DFT results

* Ta-Ag-Cu compound TaAgCu₄ [F4̄3m]: SevenNet-l3i5 (machine-learned potential) longitudinal wave speed c_L in a polycrystal 4.429 km/s, polycrystalline transverse sound velocity 1.933 km/s, Debye temperature derived from elastic moduli 272.2 K
* ordered MnSe₀.₂Te₀.₈ [I4̄m2], spins alternating (110) planes: DFT-PBEsol D_calc 5.209 g/cm³, average nearest-neighbor distance 2.599 angstrom
* Fe2CoSn [F-43m]: DFT-PBEsol ΔH_f 0.02 eV atom⁻¹
* Nb-Ir-Ru compound NbIr₂Ru [Cmcm]: DFT-r2SCAN (remark: doubtful: it includes the strain energy of another functional's geometry) ΔH_f -0.55 eV atom⁻¹
* C6H8Al2O4 [P-1], at 3 GPa: rVV10 largest Al–ligand distance in the first coordination shell 1.938 angstrom, (V − V_0)/V_0 -10.83 %
* Pt-Ni-Cu-Al compound Pt₂Ni₃CuAl₆ [Amm2]: rev-vdW-DF2 calculated band-gap energy 0.00 eV
* kyanite (Al₂O₅Si), +1.5% uniaxial strain along [010]: DFT-PBEsol conduction-band effective mass 0.40 m₀
* BrCdCl₂Rb [P4/mmm]: DFT-PBEsol conduction-band effective mass 0.21 m₀